Simulation summary

* bare Mo(110) versus amorphous SiO2 with 4.1 F per nm², initial uptake of MoCl5 after the inhibitor (dimethylamino)trimethylsilane (100 Pa; a layer with a one-molecule gap in each cell wherever it stays), precursor pressure at the surface 10 Pa: transition-state theory on rev-vdW-DF2//r²SCAN+rVV10 (no better than guessing on published processes) (remark: this method missed its lab check on sticking probabilities; first steps on ideal surfaces, not a film's selectivity; one patch of a glass that a learned potential made; the limits are for a further step that takes 1 s or no time; the slab has a lower form; this approach missed its lab check on selectivity; uptake on Mo(110) may be too high; uptake on fluorinated SiO2 is rough) lower limit of log10 of the uptake rate on Mo(110) over that on fluorinated SiO2 (250 °C) 11.5, lower limit of log10 of the uptake rate on Mo(110) over that on fluorinated SiO2 (400 °C) 10.1, lower limit of log10 of the uptake rate on Mo(110) over that on fluorinated SiO2 (550 °C) 9.1, upper limit of log10 of the uptake rate on Mo(110) over that on fluorinated SiO2 (250 °C) 15.2, upper limit of log10 of the uptake rate on Mo(110) over that on fluorinated SiO2 (400 °C) 15.8, upper limit of log10 of the uptake rate on Mo(110) over that on fluorinated SiO2 (550 °C) 16.2